DFT results

With Meep, on r2SCAN, we obtain for tetragonal Fe3Co in P4/mmm an extinction ratio of the wire grid at 193 nm of 6.8 dB and a transmittance of the wire-grid polariser at a wavelength of 193 nm of 22 %.
With r2SCAN, we obtain for tetragonal HfCo2Si2 in I4/mmm a volume per atom of 13.1 Å³/atom.
With optB86b-vdW, we obtain for rhombohedral Sr4Te3 in R-3m a total magnetic moment per atom of 0.00 μB per atom.
With r2SCAN, we obtain for monoclinic YZr4N4 in C2/m a bulk elastic modulus of 199 GPa.
Calculations on LiBC4N4 in P-43m with r2SCAN yield an electronic part of the relative permittivity at the r²SCAN level of 2.16.
Calculations on the tetragonal NdPtGe (110) surface in I41md with r2SCAN yield a specific surface energy of 1.14 J m⁻².
Calculations on hexagonal yttrium indate in P63cm with r2SCAN yield a G-modulus of 64 GPa and a Young's modulus of 170 GPa.
With r2SCAN, we obtain for trigonal Ta3NbC2 in P3m1 a ρ_calc of 13.16 g cm⁻³, a formation energy with respect to competing phases of 2 meV atom⁻¹, a cohesive energy of 8.26 eV atom⁻¹ and a N(EF) of 0.22 per eV per atom.
With MPB, on r2SCAN, we obtain for pyroxene-type BiGaO3 (gap: own) a minimum wavelength for anomalous GVD in a waveguide of 740 nm.
Calculations on Ti4BeN2 in Cmcm with phonons alone in r2SCAN, at 300 K yield an electron MFP at 300 K from r²SCAN of 6.1 nm.
With r2SCAN+U, we obtain for CuMnO2 in C2/m a Debye sound velocity of 3.03 km/s, a maximum speed of sound in any direction of 8.50 km/s, a minimum sound velocity over all directions of 1.76 km/s, a polycrystalline specific acoustic impedance ρv_L of 31.6 MRayl and a Cahill–Watson–Pohl κL,min at T = 300 K of 1.07 W/(m·K).
With r2SCAN, we obtain for L12 Cu3Ag in Pm-3m a bulk elastic modulus of 142 GPa.